When an O atom (of a hydroxyl; neighbours Zn at 1.93 Å (which has 4 O), Zn at 1.98 Å (5 O); H at 0.973 Å; 0.97 Å from the defect) at interstitial H (charge -1; as a hydroxyl; nearest metals Zn at 2.4 Å, Zn at 2.6 Å, In at 2.8 Å, Zn at 3.2 Å and In at 3.3 Å) in amorphous InGaZnO4 of low density (5.53 g/cm³) is calculated with r2SCAN ΔSCF (remark: a learned potential made the glass; metals trap two of the electrons, and in HSE06 such forms are almost never as stable as charge +1; without the cell's charged background, about 0.2 eV higher per unit of positive charge), the core-level O 1s binding-energy shift (relative to its element's mean in the defect-free film) is 0.64 eV.